{"compound": "CsNb₃O₈", "space_group": "P1̄", "method": "DFT-HSE06", "computed least direct gap [eV]": 4.05, "density [g/cm³]": 4.27}